Computed values

Q: What does r2SCAN+D3(BJ) give for HfTaSnSe6 (space group Cm)?
A: The formation energy per atom is -0.9 eV atom⁻¹.

Task: estimate the AM05 result for BaMg2Bi2 (space group I4/mmm) (remark: doubtful: it includes the strain energy of another functional's geometry).
Answer: formation energy per atom -0.6 eV atom⁻¹

Task: estimate the DFT (LDA) result for ordered NbTe0.25S1.75 (space group P3m1) (remark: doubtful: it includes the strain energy of another functional's geometry).
Answer: formation energy per atom -1.2 eV atom⁻¹

Q: What does WC give for sodium aluminum hydride (space group I41/a) (remark: doubtful: it includes the strain energy of another functional's geometry)?
A: The formation energy per atom is -0.2 eV atom⁻¹.
When it is measured, the formation enthalpy is -0.195 eV/atom (298 K, crystalline).